DFT results

Q: What does rev-vdW-DF2 give for Au substituting for Rh (site 1 of 2) in NbRh (space group Pmma) (1 in 12)?
A: The DOS within ~0.4 eV of E_F is 0.857 states/eV per atom.